{"compound": "Mg2CoH4", "space_group": "Cmcm", "method": "DFT (r2SCAN)", "magnetic moment per atom [μ_B/atom]": 0.00}
{"compound": "CuSnIrS4", "space_group": "Imma", "method": "DFT (r2SCAN)", "barycentre of the filled part of the Ir 5d band referenced to the valence band edge Ev [eV]": -2.89, "per-atom electron population of the occupied S(3p) states": 4.6, "barycentre of the filled part of the S 3p band referenced to the valence band edge Ev [eV]": -3.91}
{"compound": "Cs2IrH4F10", "space_group": "P21/c", "method": "DFT (r2SCAN)", "magnetic moment per atom [μ_B/atom]": 0.06}
{"compound": "hexagonal Ca2RhIn3", "space_group": "P6_3/mmc", "method": "DFT (r2SCAN)", "average Ca Bader charge [e]": 1.33, "average Rh Bader charge [e]": -1.23, "average In Bader charge [e]": -0.48}
{"compound": "Sc2IrCuGa4", "space_group": "Amm2", "system": "193Ir Mössbauer spectrum", "method": "DFT (r2SCAN)", "isomeric shift of iridium referred to Ir metal [mm/s]": 0.29}
{"compound": "Sr2Pt4AlSi3", "space_group": "P-4m2", "method": "DFT (r2SCAN)", "D(EF) with spin-orbit interaction [per eV per atom]": 0.54}
{"compound": "tetragonal VNiIr2", "space_group": "P4/mmm", "method": "DFT (r2SCAN)", "magnetization [T]": 0.080, "P(EF) [%]": 4}
{"compound": "cubic perovskite CsSrF3", "method": "DFT (r2SCAN)", "DOS effective mass md* of the conduction band [m0]": 0.47, "effective DOS Nc (T = 300 K) [cm⁻³]": 8.1e+18, "energy separation to the next conduction band [eV]": 1.16, "effective hole mass [m0]": 2.2, "hole DOS mass mdh [m0]": 27, "effective valence band density of states (300 K) [cm⁻³]": 3.5e+21}